Calculated properties

Si2PF11 in P3m1 was studied in the Bethe-Salpeter equation for an X-ray absorption spectrum (on r2SCAN's bands), where its X-ray absorption cross section at the first maximum of the phosphorus K edge from the Bethe–Salpeter equation equals 1.249 Mb.
Within the Bethe-Salpeter equation for an X-ray absorption spectrum (on r2SCAN's bands), (BF3)2(PF3) in P3m1 is found to have a X-ray absorption cross section at the first maximum of the phosphorus K edge from the Bethe–Salpeter equation of 1.273 Mb.